Calculated properties

At the RPBE level, 4-atom Sn nucleus on an Ag(111) substrate (most favorable adsorption geometry found, cluster unreacted with the surface) (remark: the same calculation in r2SCAN+rVV10 missed its lab check) shows an energy gain per atom on clustering of isolated adatoms (positive if clustering is favourable) of 0.58 eV, a single-atom removal energy, referenced to an isolated adatom on the surface of 0.73 eV, an average binding energy per atom of the supported cluster, free-atom reference (positive = bound) of 2.83 eV and an energy cost of dividing into two surface-bound clusters with 2 and 2 atoms of 0.92 eV.
At the HSE06+D3(BJ)//r²SCAN+rVV10 level, Zn_6 cluster on the clean InP(110) surface (most favorable adsorption geometry found, cluster unreacted with the surface) (remark: the same calculation in r2SCAN+rVV10 missed its lab check; the intact adatom is only metastable; the flat form isn't level) shows an energy gain per atom on clustering of isolated adatoms (positive if clustering is favourable) of 0.04 eV.
According to HSE06+D3(BJ)//r²SCAN+rVV10, a 6-atom tin cluster supported on monolayer HfS2 in the 1T phase (most favorable adsorption geometry found, cluster unreacted with the surface) (remark: the same calculation in r2SCAN+rVV10 missed its lab check; the program warned about an electronic state) has an energy gain per atom on clustering of isolated adatoms (positive if clustering is favourable) of 0.91 eV.
According to rev-vdW-DF2, Ta_6 cluster on the clean GaN(10-10) surface (most favorable adsorption geometry found, cluster unreacted with the surface) (remark: the same calculation in r2SCAN+rVV10 missed its lab check; the intact adatom is only metastable; a larger cell may hold a lower, longer shape; rests on an intact structure that is metastable against reacting with the surface; the flat form isn't level) has an energy gain per atom on clustering of isolated adatoms (positive if clustering is favourable) of 0.32 eV and a single-atom removal energy, referenced to an isolated adatom on the surface of 0.46 eV.